Calculated properties

When C₁₁H₇N₅ (Cc, monoclinic) is calculated with r2SCAN+rVV10 shifted to the HSE06 gap, the long-wavelength limit of the optical refractive index n∞ is 1.90, the clamped-ion dielectric permittivity ε(∞) is 3.63, the n at 589 nm is 1.99, the long-wavelength Δn is 0.642, the birefringence (λ = 589 nm) is 0.765 and the Abbe number Vd is 13.

When Cs₂Co₂Mo₃O₁₂ (P2₁2₁2₁, orthorhombic) is calculated with r2SCAN+U shifted to the HSE06 gap, the long-wavelength limit of the optical refractive index n∞ is 1.95, the clamped-ion dielectric permittivity ε(∞) is 3.82, the n at 589 nm is 2.01, the long-wavelength Δn is 0.001, the birefringence (λ = 589 nm) is 0.001 and the Abbe number Vd is 24.

When Sr₃AsP₂ (P-62m, hexagonal) is calculated with r2SCAN+rVV10 shifted to the HSE06 gap, the long-wavelength limit of the optical refractive index n∞ is 2.64, the clamped-ion dielectric permittivity ε(∞) is 6.95, the n at 589 nm is 3.16, the long-wavelength Δn is 0.520, the birefringence (λ = 589 nm) is 1.067 and the photon energy at which the direct absorption coefficient reaches 1 μm⁻¹ is 1.92 eV.

When Ca2ZnAs2 (Ibam) is calculated with r2SCAN shifted to the HSE06 gap, the long-wavelength limit of the optical refractive index n∞ is 3.01, the clamped-ion dielectric permittivity ε(∞) is 9.07, the n at 589 nm is 3.57, the long-wavelength Δn is 0.102, the birefringence (λ = 589 nm) is 0.179 and the photon energy at which the direct absorption coefficient reaches 1 μm⁻¹ is 1.77 eV.